First-principles data

- In8Ga16PN23(11-1) surface (Pm): r²SCAN specific surface energy 1.57 J m-2
- ThRu2Si2(100) surface (Fddd): r²SCAN specific surface energy 1.75 J m-2
- La3InN2 (P63/mmc), (0001) surface: r²SCAN specific surface energy 0.85 J m-2
- Zn2GaF7(131) surface (P-1): r²SCAN specific surface energy 0.57 J m-2
- Ti5Re3OsPd (Pm), (001) surface: r²SCAN specific surface energy 2.80 J m-2
- B2Te3O12(0001) surface (R-3m): r²SCAN specific surface energy 0.02 J m-2
- SnSi9(13-1) surface (Cc): r²SCAN (remark: may be polar) specific surface energy 1.39 J m-2
- perovskite dysprosium orthogallate(001) surface: r²SCAN specific surface energy 1.59 J m-2
- PtGaSi(331) surface (F-43m): r²SCAN specific surface energy 1.16 J m-2
- KWO3(110) surface (Pm-3m): r2SCAN+rVV10 specific surface energy 1.67 J m-2
- ZrIr2Zn(010) surface (Cmcm): r²SCAN specific surface energy 1.65 J m-2
- Ni3Cu2Al4Ge2(0001) surface (P-3m1), NSP calculation: r²SCAN specific surface energy 0.20 J m-2
- Cs2NH2(010) surface (C2): r2SCAN+rVV10 specific surface energy 0.11 J m-2
- Mo5N6(11-24) surface (P6_3/mcm): r²SCAN specific surface energy 2.05 J m-2
- BaCu4O4(101) surface (P4/nbm): r²SCAN specific surface energy 0.64 J m-2
- Ca2Y3Ge3(10-12) surface (P6_3/mcm): PBEsol specific surface energy 0.92 J m-2
- CaY2Rh2GeSi2(041) surface (Cmcm): r²SCAN specific surface energy 1.22 J m-2
- Ba2Ga2Se5(110) surface (Pbca): r2SCAN+rVV10 specific surface energy 0.60 J m-2
- ZnSnP2 (zinc tin diphosphide) (R3m), (0001) surface: r2SCAN+rVV10 (remark: may be polar) specific surface energy 0.58 J m-2
- K2BiPaO6(110) surface (Fm-3m): r²SCAN specific surface energy 1.08 J m-2
- Ba2YF7 (C2/c), (20-1) surface: r²SCAN specific surface energy 0.60 J m-2
- Cu3AsSe4 (I-42m), (102) surface: r²SCAN specific surface energy 0.29 J m-2
- Cu2CdGe3S8(001) surface (P-4): r²SCAN specific surface energy 0.63 J m-2
- CsLi3Ba3Pt3(001) surface (P4/nmm): r2SCAN+rVV10 specific surface energy 0.08 J m-2
- Ti2TaO2N(11-21) surface (P-6m2): r²SCAN specific surface energy 2.08 J m-2
- TiSn7O16(110) surface (Immm): r²SCAN specific surface energy 1.38 J m-2
- Ag20Ge10OS20(010) surface (P-1): r²SCAN (remark: may be polar) specific surface energy 0.48 J m-2
- Mn3Fe9Si4 (Amm2), (100) surface: r²SCAN specific surface energy 2.02 J m-2
- Ti13Mo4Pt15N6 (Pm-3m), (100) surface: r²SCAN specific surface energy 2.03 J m-2
- lutetium cobalt oxide perovskite(100) surface, NSP calculation: r²SCAN specific surface energy 1.92 J m-2
- NaMg2GaTe4(210) surface (Pmn2_1): r2SCAN+rVV10 specific surface energy 0.38 J m-2
- Mg4W3TeO16(11-2) surface (P2): r²SCAN specific surface energy 0.94 J m-2